Simulation summary

1. ordered Cs0.5K1.5Pb2O3 (R3, #146): GGA-PBEsol longitudinal speed of sound in a polycrystal 2.419 km/s, transverse speed of sound in a polycrystal 1.360 km/s, elastic Debye temperature 159.1 K
2. TaNbN (P-3m1): OFR2 density of states within about 0.2 eV of the Fermi level 0.418 states/eV per atom
3. ZrTe (P4/nmm, #129), +2.4% (001) biaxial strain: optB88-vdW (remark: doubtful) lowest optical phonon at the zone centre (negative if imaginary) 39.01 cm⁻¹
4. LiGaS2 (I-42d, #122): PET-MAD-S 1.6 (machine-learned potential) elastic constant C44 35.40 GPa, Poisson's ratio (Hill average) 0.283, longitudinal speed of sound in a polycrystal 5.162 km/s, transverse speed of sound in a polycrystal 2.838 km/s, elastic Debye temperature 347.0 K
5. ordered CdSe0.25Te0.75 (Pm, #6): PET-OMat-S (machine-learned potential) (remark: without LO-TO splitting) highest zone-center phonon frequency 161 cm-1
6. SrMgO2 (P3121, #152): r2SCAN+D4 volume 15.2 Å³/atom
7. InGaBSb3 (Cm, #8): PET-MAD-S 1.6 (machine-learned potential) shear modulus (Hill average) 34.39 GPa, Young's modulus (Hill average) 86.00 GPa, Poisson's ratio (Hill average) 0.250, Vickers hardness (empirical estimate) 5.193 GPa, longitudinal speed of sound in a polycrystal 4.195 km/s, transverse speed of sound in a polycrystal 2.421 km/s
8. Ga2SSe2 (Cm): PET-OMAD-S (machine-learned potential) (remark: without LO-TO splitting) highest zone-center phonon frequency 320 cm-1
9. Pb2CuZnO4 (P4/mmm, #123): SevenNet-l3i5 (machine-learned potential) (remark: without LO-TO splitting) highest zone-center phonon frequency 717 cm-1
10. Y2In2S (R-3m, #166), -1% (0001) biaxial strain: HSE12s+SOC density of states within about 0.2 eV of the Fermi level 0.491 states/eV per atom, energy relative to the unstrained cell 1.503 meV/atom, mean in-plane stress, positive in tension -0.935 GPa
11. HfP2 (P4/nmm, #129): SevenNet-l3i5 (machine-learned potential) volume 16.2 Å³/atom
12. MgScCu2 (Fm-3m, #225), (111) biaxial strain, ε∥ = +2%, ε⊥ = 0: OFR2 density of states within about 0.2 eV of the Fermi level 0.672 states/eV per atom, mean Fermi velocity 5.050 10⁵ m/s, energy relative to the unstrained cell 7.167 meV/atom, mean in-plane stress, positive in tension 3.985 GPa